Calculated properties

1. AlN (space group #186), ordered Cd-for-Al substitution (1 per 8 Al sites), hexagonal wurtzite, P3m1-symmetric Al₇CdN₈ cell with no net charge, stretched along [0001], free of lateral and shear stress: r2SCAN meta-GGA length of the most stretched Al–N bond at 12.5% tensile strain 2.300 Å, length of the most stretched Al–N bond at 13.8% tensile strain 2.486 Å